r2SCAN-D4//ωB97X-D3(BJ) gives the gas-phase dissociation ZnCl(acac) → Zn(acac) + Cl (acac: acetylacetonato) (remark: not checked against measurements) a bond dissociation energy at 0 K of 4.56 eV.

r2SCAN-D4//ωB97X-D3(BJ) predicts that F atom loss from gaseous IrF3(OH) to form IrF2(OH) (remark: not checked against measurements) has a bond dissociation energy at 0 K of 4.14 eV.

PBE0-D3(BJ)//ωB97X-D3(BJ) gives the gas-phase dissociation AlMe2(CH2SiMe3) → AlMe2 + CH2SiMe3 (remark: not checked against measurements) a bond dissociation energy at 0 K of 3.46 eV.

B2GP-PLYP-D3(BJ)//ωB97X-D3(BJ) predicts that the gas-phase dissociation Ta(NtBu)(OH) → Ta(NtBu) + OH (remark: not checked against measurements) has a bond dissociation energy at 0 K of 5.07 eV.

B2GP-PLYP-D3(BJ)//ωB97X-D3(BJ) predicts that Cl atom loss from gaseous NiCl2(NH3) to form NiCl(NH3) (remark: not checked against measurements) has a bond dissociation energy at 0 K of 2.77 eV.

B2GP-PLYP-D3(BJ)//ωB97X-D3(BJ) gives the gas-phase dissociation ZnO → Zn + O (remark: not checked against measurements; the neutral has a lower form) a bond dissociation energy at 0 K of 1.06 eV.

CCSD(T)//ωB97X-D3(BJ) gives the gas-phase dissociation BH2(OSiMe3) → BH2 + OSiMe3 (remark: not checked against measurements) a bond dissociation energy at 0 K of 6.59 eV.

B2GP-PLYP-D3(BJ)//ωB97X-D3(BJ) predicts that the gas-phase dissociation MoCl5(NH2) → MoCl5 + NH2 (remark: not checked against measurements) has a bond dissociation energy at 0 K of 1.74 eV.

CCSD(T)//ωB97X-D3(BJ) predicts that the gas-phase dissociation TaO(OMe) → Ta(OMe) + O (remark: not checked against measurements; spin-contaminated) has a bond dissociation energy at 0 K of 8.19 eV.

CCSD(T)//ωB97X-D3(BJ) predicts that the gas-phase dissociation PtHMe3 → PtHMe2 + CH3 (remark: not checked against measurements) has a bond dissociation energy at 0 K of 1.88 eV.

B2GP-PLYP-D3(BJ)//ωB97X-D3(BJ) predicts that the splitting of SnBr(g) into atomic tin and atomic bromine (remark: not checked against measurements; an atom's spin-orbit lowering may be too small) has a bond dissociation energy at 0 K of 3.38 eV.

PBE0-D3(BJ)//ωB97X-D3(BJ) predicts that the gas-phase dissociation SiH3(NEtMe) → SiH2(NEtMe) + H (remark: not checked against measurements) has a bond dissociation energy at 0 K of 3.56 eV.